ωB97M-V//r²SCAN+rVV10 gives AlMe2Cl adsorbed on α-quartz SiO2(0001) with 9.7 F per nm² (coverage 0.70 per nm², reacted: split into AlCH3FCl (with F from the surface, on F) and CH3 (on Si), 1 Al-C bond opened) (remark: not checked against measurements; counts from the monomer, though the vapour can be largely dimers; other products may be lower) a reaction energy for chemisorption from the gas, with reaction at the surface (negative = exothermic) of -1.31 eV.
RPBE-D3//r²SCAN+rVV10 gives GaMe3 adsorbed on bare Cu2O(111) (coverage 0.81 per nm², reacted: split into GaC2H6 (on O) and CH3O (with O from the surface, unbound), 1 Ga-C bond opened) (remark: not checked against measurements; other products may be lower) a reaction energy for chemisorption from the gas, with reaction at the surface (negative = exothermic) of -2.62 eV.
RPBE-D3//r²SCAN+rVV10 predicts that CH4 adsorbed on bare β-Si3N4(0001) (coverage 0.67 per nm², reacted: split into CH3 (on Si) and H (on N), 1 C-H bond opened) (remark: not checked against measurements; the surface is metastable, as it has a lower form; other products may be lower) has a reaction energy for chemisorption from the gas, with reaction at the surface (negative = exothermic) of -1.63 eV.
rev-vdW-DF2//r²SCAN+rVV10 predicts that HCHO adsorbed at the hydroxylated (001) surface of anatase TiO2, with a terminal OH density of 4.7 nm⁻² (coverage 0.78 per nm², reacted: CH3O2 (with OH from the surface, on Ti)) (remark: not checked against measurements; the real surface's reconstruction is left out; other products may be lower) has a reaction energy for chemisorption from the gas, with reaction at the surface (negative = exothermic) of -0.98 eV.
ωB97M-V//r²SCAN+rVV10 predicts that BCl3 adsorbed on bare amorphous InGaZnO4 (coverage 0.86 per nm², reacted: split into BCl2 (on O and Zn) and Cl (on Ga), 1 B-Cl bond opened) (remark: not checked against measurements; one small patch, and a learned potential made the glass; other products may be lower) has a reaction energy for chemisorption from the gas, with reaction at the surface (negative = exothermic) of -3.36 eV.
vdW-DF2 gives SiH3(NMe2) adsorbed on bare TiN(111), ending in Ti (coverage 1.08 per nm², reacted: split into SiC2H6N (on Ti) and 3 × H (on Ti), 2 Si-H and 1 C-H bonds opened) (remark: the same calculation in r2SCAN+rVV10 missed its lab check; other products may be lower) a reaction energy for chemisorption from the gas, with reaction at the surface (negative = exothermic) of -5.28 eV.
r²SCAN+rVV10 gives ClF3 adsorbed on hydroxylated monoclinic HfO2(-111), with 2.3 terminal OH and 2.3 bridging OH per nm² (coverage 0.76 per nm², reacted: split into F2Cl (on Hf) and F (on Hf), 1 Cl-F bond opened) (remark: not checked against measurements; other products may be lower) a reaction energy for chemisorption from the gas, with reaction at the surface (negative = exothermic) of -3.25 eV.
HSE06-D3//r²SCAN+rVV10 gives SiF2 adsorbed on H-terminated Si(100)-(2×1) with one H per dimer atom (coverage 0.85 per nm², reacted: its Si on 2 Si, inserted into a surface bond, and in the surface 1 Si-Si bond opened) (remark: not checked against measurements; other products may be lower) a reaction energy for chemisorption from the gas, with reaction at the surface (negative = exothermic) of -1.97 eV.